Calculated properties

compound & space group & functional & result \\
\hline
Y$_{3}$ScO$_{6}$ & No. 148 & r2SCAN & average Y vibrational frequency ω$_{av}$ 201 cm-1; average Sc vibrational frequency ω$_{av}$ 289 cm-1; average O vibrational frequency ω$_{av}$ 408 cm-1 \\
barium aluminum tantalate & No. 166 & r2SCAN & average Ba vibrational frequency ω$_{av}$ 108 cm-1; average Al vibrational frequency ω$_{av}$ 388 cm-1; average Ta vibrational frequency ω$_{av}$ 185 cm-1; average O vibrational frequency ω$_{av}$ 426 cm-1 \\
La$_{2}$HfSe$_{5}$ & No. 62 & r2SCAN & average La vibrational frequency ω$_{av}$ 104 cm-1; average Hf vibrational frequency ω$_{av}$ 110 cm-1; average Se vibrational frequency ω$_{av}$ 142 cm-1 \\
Ag$_{3}$Sn$_{2}$Si$_{3}$P$_{6}$ & No. 217 & r2SCAN & average Ag vibrational frequency ω$_{av}$ 87 cm-1; average Sn vibrational frequency ω$_{av}$ 116 cm-1; average Si vibrational frequency ω$_{av}$ 347 cm-1; average P vibrational frequency ω$_{av}$ 295 cm-1 \\
Ag2SiS3 & Cmc21 & r2SCAN & average Ag vibrational frequency ω$_{av}$ 63 cm-1; average Si vibrational frequency ω$_{av}$ 369 cm-1; average S vibrational frequency ω$_{av}$ 257 cm-1 \\
ilmenite-type TlSbO$_{3}$ & - & r²SCAN+rVV10 & average Tl vibrational frequency ω$_{av}$ 60 cm-1; average Sb vibrational frequency ω$_{av}$ 234 cm-1; average O vibrational frequency ω$_{av}$ 450 cm-1 \\
SnV4S8 & F-43m & r2SCAN & average phonon frequency 240 cm-1; Debye characteristic temperature from the first moment of the phonon spectrum 460 K; maximum phonon gap width Δω$_{max}$ 13 cm-1; zero-point energy correction 44.6 meV atom⁻¹; heat capacity per unit mass at constant volume and 298 K 0.495 J g⁻¹ K⁻¹ \\
Li$_{2}$Sr$_{6}$Cr$_{2}$ON$_{8}$ & No. 2 & r2SCAN & average Li vibrational frequency ω$_{av}$ 445 cm-1; average Sr vibrational frequency ω$_{av}$ 136 cm-1; average Cr vibrational frequency ω$_{av}$ 421 cm-1; average O vibrational frequency ω$_{av}$ 306 cm-1; average N vibrational frequency ω$_{av}$ 464 cm-1 \\
Li$_{2}$SnS$_{3}$ & No. 15 & r2SCAN & average Li vibrational frequency ω$_{av}$ 222 cm-1; average Sn vibrational frequency ω$_{av}$ 139 cm-1; average S vibrational frequency ω$_{av}$ 221 cm-1 \\
Sr6HfO8 & Fm-3m & r2SCAN & average Sr vibrational frequency ω$_{av}$ 145 cm-1; average Hf vibrational frequency ω$_{av}$ 157 cm-1; average O vibrational frequency ω$_{av}$ 352 cm-1 \\
Ni$_{2}$Co(PO$_{4}$)$_{2}$ & No. 4 & r²SCAN+U & average Ni vibrational frequency ω$_{av}$ 215 cm-1; average Co vibrational frequency ω$_{av}$ 201 cm-1; average P vibrational frequency ω$_{av}$ 635 cm-1; average O vibrational frequency ω$_{av}$ 523 cm-1 \\
Sr$_{3}$MgPdO$_{6}$ & No. 167 & r2SCAN & average Sr vibrational frequency ω$_{av}$ 149 cm-1; average Mg vibrational frequency ω$_{av}$ 299 cm-1; average Pd vibrational frequency ω$_{av}$ 273 cm-1; average O vibrational frequency ω$_{av}$ 393 cm-1 \\